Computed values

| compound | space group | observed | method | ion-clamped dielectric constant |
|---|---|---|---|---|
| wurtzite ZnS | P63mc | ZnS (zincblende, F-43m): electronic permittivity = 5 | PBE+D3 | 5.85 |